With GGA-PBEsol, we obtain for the neutral C_i defect in Ta6AlGe (No. 200) (relative to the pure elements, supercell of 32 atoms) an energy of formation of 0.96 eV.
With HSE, we obtain for ScRhAu2 (No. 139) an average DOS within approximately ±0.2 eV of the Fermi level of 0.242 states/eV per atom and a mean Fermi speed of 5.788 10⁵ m/s.